Cu2PSe4 [I-42m], Te substituting for Se, 1 in 20 | DFT-r2SCAN | unit-cell parameter a 5.680 Å | cell length c 9.874 Å | avg. dopant–NN distance (3 neighbors) 2.516 Å | relative variation of the volume per atom 1.075 %
triclinic In2Al2PSb3 [P1, triclinic], Bi substituting for Sb (site 2 of 3), on 1 of 12 sublattice sites | DFT-r2SCAN | energy of substitution 0.5 eV
tetragonal TiNi2Ga [P4/mmm, tetragonal] | DFT-r2SCAN | unit-cell parameter a 3.022 Å | cell length c 5.576 Å | D_calc 7.663 g/cm^3 | mean nearest-neighbour distance 2.544 Å | shortest interatomic distance 2.537 Å
hexagonal RbMo3S3 [P63/m, hexagonal], Mn substituting for Mo, dopant: Mn, 16.7% | DFT-r2SCAN (remark: doubtful: the moment doesn't fit the electron count, so bands are partly filled on this k-mesh) | total spin moment ms of the cell 1.333 μB | maximum local spin moment 2.599 μB
tetragonal La2InSi2 [P4/mbm, tetragonal] | r2SCAN+SOC | density of states within about 0.4 eV of the Fermi energy 0.438 states/eV per atom
rhombohedral CuGaSn(10-11) slab [R-3m, rhombohedral], t_film = 11.0 Å | TASK | workfunction 4.1 eV
tetragonal Cr8BC3 [P422, tetragonal] | DFT-r2SCAN | V/N 9 Å3/atom
Ti2NbTa2C5 [R-3m], neutral Ti vacancy, 40-atom cell | DFT-r2SCAN | average nearest-neighbor outward relaxation at the defect site 0.073 Å | largest displacement of a host atom 0.080 Å